First-principles data

HSE06 gives cubic CuLi2Sb (F-43m) a calculated band gap of 0.94 eV.
r2SCAN gives Ti3Ta (Fm-3m) an energy of formation of 0.10 eV per atom.
the study of doping limits (r2SCAN+rVV10, against HSE06's band edges) gives rhombohedral ordered Mg0.5Hg0.5Te (R3m) a n-type doping limit below the conduction-band bottom of -0.29 eV and a p-type doping limit above the valence-band top of 0.04 eV.
HSE06 gives K2Mn2C12O12·2H2O (P21/c) a calculated band gap of 3.64 eV.